Simulation summary

When the (110) surface of CrMn2Si (P4/mmm) (5.9 Å film) is calculated with PBEsol+DMFT, the largest screened d-shell local moment in the paramagnetic phase is 1.066 μ_B, the max. instantaneous d moment is 2.278 μ_B and the quasiparticle mass renormalisation is 1.954.
We ran PBEsol+DMFT on the Sb_Ge defect in cubic Co7Ti4Ge6 (Im-3m) (x_Sb = 16.7%) and found that its largest screened d-shell local moment in the paramagnetic phase is 0.234 μ_B and its max. instantaneous d moment is 1.619 μ_B.
We ran PBEsol+DMFT on tetragonal CoIr4Y2Si3 (P-4m2) and found that its largest screened d-shell local moment in the paramagnetic phase is 0.727 μ_B and its max. instantaneous d moment is 1.617 μ_B.
We ran PBEsol+DMFT on Hf5TiZr2O2 (I4/mmm) and found that its largest screened d-shell local moment in the paramagnetic phase is 0.137 μ_B, its max. instantaneous d moment is 1.601 μ_B and its quasiparticle mass renormalisation is 1.046.